{"compound": "W2TeO9", "space_group": "P-3m1", "method": "PET-OMAD-S (machine-learned potential)", "K0 [GPa]": 217}
{"compound": "Ti2Nb3CN4", "space_group": "Immm", "method": "PET-OMAD-S (machine-learned potential)", "K0 [GPa]": 279}